DFT results

Formula  Space group  System  Theory  Result
hexagonal C2CrSc  P6_3/mmc  -  DFT (r2SCAN)  bulk modulus B0 190 GPa
LiCuMg5NiO8  Immm  double counting: fixed, bands: r2scan, kelvin: 600  r²SCAN+DMFT at 600 K with a fixed double counting  magnetic-ion PDOS normalized to the total DOS at the poorer DMFT gap edge (0 when the gap is absent or determined by a wide band) 0.00 %
monoclinic AlMn2N6YZr2  Cm  -  DFT (r2SCAN)  maximum magnetic moment on an individual atom 3.63 μB; μ_0M_s 0.00 T; energy gain of the FM state over the most stable alternative spin configuration -205.6 meV per magnetic atom
orthorhombic B4Mn3(1 2 1) surface  Immm  -  DFT (r2SCAN)  WF 4.81 eV
hexagonal BiCoGaO6  P6_322  -  r²SCAN+U+rVV10  volume 10.7 Å³/atom
orthorhombic CuFeGa  Cmcm  -  DFT (r2SCAN)  ΔHf -0.04 eV per atom
monoclinic Al3O5Zn  C2/c  -  DFT (r2SCAN)  crystallographic density Dx 4.54 g cm⁻³; E_hull (compound itself excluded from the hull) 68 meV atom⁻¹; atomisation energy per atom 5.84 eV per atom
monoclinic BaO6PdSc2  P2_1/c  -  DFT (r2SCAN)  theoretical bandgap 1.69 eV